We ran HSE06+D3 on orthorhombic AlAsTe [Pnma] (remark: relaxed again to a c axis 6% shorter than its try's) and found that its maximum phonon frequency ω_max at Γ (HSE06, no NAC) is 439 cm-1, its fraction of the total IR intensity in the strongest line (HSE06) is 39 %, its band strength A of the most intense infrared absorption with the HSE06 hybrid functional is 275 km/mol per formula unit and its total IR intensity per unit volume (HSE06) is 9.18 km/mol per Å³.

When hexagonal Cu3ScGa2O6 [P63/mcm] is calculated with hybrid DFT (HSE06), the maximum phonon frequency ω_max at Γ (HSE06, no NAC) is 761 cm-1, the band strength A of the most intense infrared absorption with the HSE06 hybrid functional is 4748 km/mol per formula unit, the total IR intensity per unit volume (HSE06) is 51.52 km/mol per Å³, the fraction of the total IR intensity in the strongest line (HSE06) is 66 % and the position of the strongest IR peak (HSE06) is 363 cm-1.